DFT results

| Compound | Space group | Method | Formation energy [eV/atom] |
|---|---|---|---|
| monoclinic Mg2Si2As3P | C2, monoclinic | r2SCAN | -0.4 |
| cubic ScZr3N | Pm-3m, cubic | PBEsol | -0.8 |